Simulation summary

SrMg5Ge3 (Cmcm) / r2SCAN / reflectance (λ = 450 nm): 55 % / reflectance (λ = 550 nm): 57 % / reflectance (λ = 633 nm): 53 % / reflectance (λ = 650 nm): 53 %